We ran LDA (VWN) on YPt3P (P4mm) (-2% biaxial strain in the (001) plane) and found that its theoretical band-gap energy is 0.0 eV.